DFT results

DFT (LDA) predicts that rhombohedral InAgSe$_{2}$ (R-3m) (uniaxial [1-100] strain of +2.4%) has a DOS within ~0.2 eV of E$_{F}$ of 0.372 states/eV per atom and an average electron speed at the Fermi level of 4.886 10⁵ m/s.
DFT-r2SCAN predicts that K2SnGeCl6 (Pm) (remark: doubtful) has a m$_{h}$* (harmonic average over directions) of 1.034 m0.
DFT-PBE predicts that orthorhombic MoW$_{2}$Si$_{6}$ (C222) (+2.4% biaxial (100) strain at constant perpendicular cell length) (remark: without LO-TO splitting) has a top zone-centre optical mode of 380 cm^-1.
PW91 predicts that tetragonal NbRuCa$_{2}$O$_{6}$ (P4/mmm) (remark: doubtful: it includes the strain energy of another functional's geometry) has a formation energy of -2.5 eV per atom.